When trigonal discandium carbide (space group P3̄m1, trigonal) is calculated with r2SCAN+rVV10, the r2SCAN+rVV10 work of adhesion W_ad with Cu(111) is 3.22 J m⁻², the r2SCAN+rVV10 interfacial energy with Cu(111) is -0.26 J m⁻² and the r2SCAN+rVV10 wetting ratio with Cu(111) is 0.866.

When alpha-ThSi2-type lanthanum disilicide (space group I4₁/amd, tetragonal) is calculated with r2SCAN+rVV10, the r2SCAN+rVV10 work of adhesion W_ad with Cu(111) is 2.13 J m⁻², the r2SCAN+rVV10 interfacial energy with Cu(111) is 0.66 J m⁻² and the r2SCAN+rVV10 wetting ratio with Cu(111) is 0.571.

When Ti4ZnN2 (space group Cmcm) is calculated with r2SCAN+rVV10, the r2SCAN+rVV10 work of adhesion W_ad with Cu(111) is 3.13 J m⁻².

We ran r2SCAN+rVV10 on rock-salt scandium monocarbide and found that its r2SCAN+rVV10 work of adhesion W_ad with Cu(111) is 2.20 J m⁻², its r2SCAN+rVV10 interfacial energy with Cu(111) is 0.07 J m⁻² and its r2SCAN+rVV10 wetting ratio with Cu(111) is 0.59.

We ran r2SCAN+rVV10 on orthorhombic CoZr₃ (space group Cmcm, orthorhombic) and found that its r2SCAN+rVV10 work of adhesion W_ad with Cu(111) is 3.35 J m⁻².

We ran r2SCAN+rVV10 on YZr5N6 (space group P-3m1) (partner: Cu(111)) and found that its r2SCAN+rVV10 work of adhesion W_ad with Cu(111) is 2.09 J m⁻², its r2SCAN+rVV10 wetting ratio with Cu(111) is 0.56 and its r2SCAN+rVV10 interfacial energy with Cu(111) is 1.55 J m⁻².

When orthorhombic PdPt₂Si (space group Cmcm, orthorhombic) is calculated with r2SCAN+rVV10, the r2SCAN+rVV10 work of adhesion W_ad with Cu(111) is 3.17 J m⁻², the r2SCAN+rVV10 interfacial energy with Cu(111) is 0.52 J m⁻² and the r2SCAN+rVV10 wetting ratio with Cu(111) is 0.851.

We ran r2SCAN+rVV10 on hexagonal AlSiTi₆ (space group P6̄m2, hexagonal) and found that its r2SCAN+rVV10 work of adhesion W_ad with Cu(111) is 3.34 J m⁻² and its r2SCAN+rVV10 wetting ratio with Cu(111) is 0.898.

We ran r2SCAN+rVV10 on cubic Rh₂SiZn (space group Fm3̄m, cubic) and found that its r2SCAN+rVV10 work of adhesion W_ad with Cu(111) is 3.05 J m⁻² and its r2SCAN+rVV10 wetting ratio with Cu(111) is 0.819.

When Li2Tl (space group Cmcm) is calculated with r2SCAN+rVV10, the r2SCAN+rVV10 work of adhesion W_ad with Cu(111) is 1.68 J m⁻², the r2SCAN+rVV10 interfacial energy with Cu(111) is 0.87 J m⁻² and the r2SCAN+rVV10 wetting ratio with Cu(111) is 0.452.

When niobium gallium carbide MAX phase (partner: Cu(111), face: (0 0 1)) is calculated with r2SCAN+rVV10, the r2SCAN+rVV10 work of adhesion W_ad with Cu(111) is 4.30 J m⁻².

We ran r2SCAN+rVV10 on Zr7N8 (space group P-1) and found that its r2SCAN+rVV10 work of adhesion W_ad with Cu(111) is 1.84 J m⁻², its r2SCAN+rVV10 interfacial energy with Cu(111) is 1.69 J m⁻² and its r2SCAN+rVV10 wetting ratio with Cu(111) is 0.49.

We ran r2SCAN+rVV10 on orthorhombic Ge₂LaPt (space group Cmcm, orthorhombic) (partner: Cu(111), face: (1 1 0)) and found that its r2SCAN+rVV10 work of adhesion W_ad with Cu(111) is 1.95 J m⁻², its r2SCAN+rVV10 wetting ratio with Cu(111) is 0.52 and its r2SCAN+rVV10 interfacial energy with Cu(111) is 1.24 J m⁻².